Task: estimate the GLLB-SC result for tin diselenide (#227).
Answer: calculated band gap 0.99 eV
In the lab, SnSe2 (P-3m1) shows a band gap of 1.03 eV (n-type).